Simulation summary

compound & case & method & remark & harmonic wavenumber (intensity-weighted mean) [cm-1] \\
\hline
α-cristobalite SiO2(101) with a single-silanol density of 4.9 nm⁻² & band of the Si-O stretch of OH bonded to Si (mixed with the motion of the slab's own bonds; bend of OH bonded to Si; the higher in wavenumber of 2 such; 4 modes per cell) at the reacting site after the step O-H* + MoCl5 → O-MoCl4* + HCl, cell area 1.6 nm² & DFT (PBEsol) & such values missed their lab check in r2SCAN+rVV10; the product may have lower forms & 963 \\